Calculated properties

At the PBEsol on rescaled r²SCAN geometries level, decohesion at a (111) layer of manganese atoms substituting for copper in Cu (copper) (Fm-3m) (6.03 Mn per nm² or 1 per 3 primitive cells of the plane, neutral cell, cut between atomic planes 2.06 Å apart) (remark: not checked against measurements) shows an energy per unit cross-sectional area to cleave into two relaxed surfaces of 3.40 J m⁻².